rev-vdW-DF2 gives the reaction SiH4* → SiH3* + H* on Si-terminated C54-TiSi2(111) precovered with 8.8 Si per nm² (1.36 nm² cell) (remark: this method missed its lab check on clean surfaces' barriers) an activation energy (Ea) relative to the adsorbed reactant state of 0.93 eV, an activation barrier for the back reaction starting from separately adsorbed products of 1.48 eV and a transition-state energy relative to the gas-phase reactant of 0.71 eV.
rev-vdW-DF2 gives RuO(C₆H₆)* → Ru(C₆H₆)* + O* on Ru(0001) (remark: this method missed its lab check) an activation energy (Ea) relative to the adsorbed reactant state of 0.29 eV.
optB88-vdW//rev-vdW-DF2 predicts that C₂H₅* → CH₃CH* + H* on Mo(111) (remark: the same calculation in rev-vdW-DF2 missed its lab check) has an activation energy (Ea) relative to the adsorbed reactant state of 0.73 eV.
rev-vdW-DF2 predicts that decomposition of chemisorbed SiH into hydrogen and silicon adatoms on Rh(211) pre-covered with 20.6 silicon atoms per nm² (surface cell area 1.07 nm²) (remark: this method missed its lab check on clean surfaces' barriers; the surface itself rearranges; the layer rearranges into a lower form than its reference; the layer has a lower arrangement that the search missed; the barrier may be too high, as the path starts above the reactants' lowest state; counts from the reactant's rearranged layer; the top may be too high, as its layer is in a higher form than the reactant's; a lower path, on which other bonds change too, may exist) has an activation energy (Ea) relative to the adsorbed reactant state of 1.24 eV.